Simulation summary

[HSE06 hybrid DFT] HZO (HfZrO4) (Pc), Cu_Hf, polar orthorhombic phase, Hf and Zr in alternate (001) planes, charge -1, spin 1, about C1 symmetry, nucleus: Zr with 7 O at 2.04 to 2.28 Å, 3.5 Å from the atom with the most spin (remark: hardly checked against measurements for such a metal; the isotropic part is numerically unsure by about 3 MHz; the isotropic part lacks core polarization): principal ⁹¹Zr hyperfine value (smallest in size) = -2.20 MHz, principal ⁹¹Zr hyperfine value (middle in size) = -2.53 MHz, principal ⁹¹Zr hyperfine value (largest in size) = -6.71 MHz
[HSE06 hybrid DFT] monoclinic zirconium oxide (P2_1/c), (N_O + H_i) complex, charge -1, spin 1/2, on the O site with 3 Zr at a mean 2.09 Å, about C1 symmetry, nucleus: Zr with 7 O at 2.03 to 2.28 Å, 3.35 Å from the atom with the most spin (remark: hardly checked against measurements for such a metal; this charge is never the stable one; much of the isotropic part may be the PAW potential's error; the isotropic part is numerically unsure by about 3 MHz; the orbital term is left out, and may be large; the isotropic part lacks core polarization): principal ⁹¹Zr hyperfine value (smallest in size) = 7.21 MHz, principal ⁹¹Zr hyperfine value (middle in size) = 11.5 MHz, principal ⁹¹Zr hyperfine value (largest in size) = 13.3 MHz